DFT results

When Ge2BiSbTeSe4 (Cm) is calculated with HSE06@PBE, the calculated Eg (direct) is 0.427 eV.
We ran MACE-MPA-0 (machine-learned potential) on WMo2N3 (P-6m2) and found that its volume per atom is 10 A^3/atom.